Compound  Space group  System  Functional  V/N [Å³/atom]
ordered Hf0.5Ti0.5O2  P21  -2.25% biaxial strain in the (001) plane  PBEsol  10